Calculated properties

(001) Al₄PdF₁₅ surface [P1̄] by r²SCAN → length of the adsorbed CO's bond 1.120 Å
Mg2PdF6 [P42/mnm], (100) surface by r²SCAN → length of the adsorbed CO's bond 1.156 Å